Simulation summary

According to PBEsol ΔSCF on r2SCAN+rVV10 geometries, a surface W atom (bonded to 10 W, and to N of the adsorbate; 0.2 Å above the adsorbate-free surface's top heavy atom) beside intact adsorbed HfCp(NMe2)3 on bare W(110) (coverage 0.88 per nm²) (remark: its lab check passed, but had no case like this; partly dissociated, with a bond stretched by over 18%) has a core-level W 4f7/2 binding energy (from the Fermi level, calibrated to one measured line) of 31.29 eV and a core-level W 4f7/2 binding-energy shift (relative to the substrate's own line) of -0.10 eV.